compound, system, functional, remark, result
tetragonal P4mm PbTiO3(001) ferroelectric capacitor with Pt(001) electrodes under short-circuit boundary conditions, "25 cation planes thick, ending in TiO2, fcc Pt strained to fit the film, abrupt single-domain model, at the interface that the polarization points away from", r²SCAN+rVV10, not checked against measurements, O(film)–Pt(electrode) contacts per unit interface area 13.3 per nm²; shortest contact distance between film O and electrode Pt atoms 2.07 Å; average contact length d_avg from oxygen in the film to platinum in the electrode 2.07 Å; Ti(film)–Pt(electrode) contacts per unit interface area 26.6 per nm²; shortest contact distance between film Ti and electrode Pt atoms 3.05 Å; average contact length d_avg from titanium in the film to platinum in the electrode 3.05 Å
a shorted capacitor of polar (Pca21) ZrO2 (111) between Pt(111) electrodes, "6 cation planes thick, fcc Pt strained to fit the film, abrupt single-domain model, polarization counted from cubic fluorite, at the interface that the polarization points toward", r²SCAN+rVV10, not checked against measurements, O(film)–Pt(electrode) contacts per unit interface area 6.6 per nm²; shortest contact distance between film O and electrode Pt atoms 2.07 Å; average contact length d_avg from oxygen in the film to platinum in the electrode 2.12 Å; Zr(film)–Pt(electrode) contacts per unit interface area 28.4 per nm²; shortest contact distance between film Zr and electrode Pt atoms 2.82 Å; average contact length d_avg from zirconium in the film to platinum in the electrode 3.30 Å
tetragonal P4mm BaTiO3(001) ferroelectric capacitor with Pt(001) electrodes under short-circuit boundary conditions, "13 cation planes thick, ending in BaO, fcc Pt strained to fit the film, abrupt single-domain model, at the interface that the polarization points away from", r²SCAN+rVV10, not checked against measurements, O(film)–Pt(electrode) contacts per unit interface area 6.4 per nm²; shortest contact distance between film O and electrode Pt atoms 2.09 Å; average contact length d_avg from oxygen in the film to platinum in the electrode 2.09 Å; Ba(film)–Pt(electrode) contacts per unit interface area 31.8 per nm²; shortest contact distance between film Ba and electrode Pt atoms 2.89 Å; average contact length d_avg from barium in the film to platinum in the electrode 3.56 Å
short-circuited Pt(111)/Hf0.5Zr0.5O2(111)/Pt(111) capacitor with the film in the ferroelectric Pca2_1 phase, "6 cation planes thick, ordered alloy, fcc Pt strained to fit the film, abrupt single-domain model, polarization counted from cubic fluorite, at the interface that the polarization points away from", r²SCAN+rVV10, not checked against measurements; an electrode reconstructed, O(film)–Pt(electrode) contacts per unit interface area 6.6 per nm²; shortest contact distance between film O and electrode Pt atoms 2.02 Å; average contact length d_avg from oxygen in the film to platinum in the electrode 2.10 Å; Hf(film)–Pt(electrode) contacts per unit interface area 15.5 per nm²; shortest contact distance between film Hf and electrode Pt atoms 3.05 Å; average contact length d_avg from hafnium in the film to platinum in the electrode 3.49 Å